Computed values

1. Sc5SiSeS3 (Cm): PBEsol incompressibility 98 GPa
2. Na2AgI2Cl (Immm): N12 incompressibility 21 GPa
3. Ba3Ag7In2 (R-3m): r2SCAN incompressibility 39 GPa
4. LaAuZn2 (Cmcm): MACE-MPA-0 (machine-learned potential) incompressibility 65 GPa
5. Ni6AuAg3InSn (P3m1): r2SCAN incompressibility 122 GPa
6. SnSi6C (Cm): PBEsol incompressibility 97 GPa
7. Hg4Si3GeS4 (Cm): PET-OMAD-S (machine-learned potential) incompressibility 26 GPa
8. Pt3Cu4 (R3m): MEAM (force field) incompressibility 192 GPa
9. MgPbSSe (P-6m2): PBEsol incompressibility 61 GPa
10. ScAg8 (I4/mmm): PET-OMat-S (machine-learned potential) incompressibility 87 GPa
11. MgY2Sc (P4mm): PBEsol incompressibility 44 GPa
12. Ta2RuRhGaAl (Amm2): PBEsol (remark: doubtful: it relaxed to a cell whose proportions differ from the given one's by over 8%) incompressibility 218 GPa
13. Ta2O5 (C2/m): MACE-MPA-0 (machine-learned potential) incompressibility 70 GPa
14. Nb6CN2 (P-31m): PBEsol incompressibility 270 GPa
15. CuAlSeTe (I2_12_12_1): PET-OMat-S (machine-learned potential) incompressibility 55 GPa
16. InSe (Cm): vdW-DF2 incompressibility 21 GPa; vs experiment: InSe (phase not stated): bulk modulus = 24 GPa
17. LuScO3 (P6_3/mmc): PBEsol incompressibility 168 GPa
18. Fe4CoNi11 (P4/mmm): PBEsol incompressibility 229 GPa
19. ordered Ba0.75Sr0.25O (Cmmm): HSE06 incompressibility 79 GPa
20. Ni4S (P-42_1c): PBEsol incompressibility 205 GPa
21. MgSc2Ni (P4/mmm): PET-OMat-S (machine-learned potential) incompressibility 62 GPa
22. La2SnPbO2 (P4mm): r2SCAN incompressibility 63 GPa
23. Pb2SSe (Fmmm): PET-MAD-S 1.6 (machine-learned potential) incompressibility 52 GPa
24. Ba4MgZn3Ge4 (Imm2): SevenNet-0 (machine-learned potential) incompressibility 34 GPa